Calculated properties

Within PET-OMat-S (machine-learned potential), La2Ru2PbSi [P4mm] is found to have a volume per atom of 24.2 Å3/atom.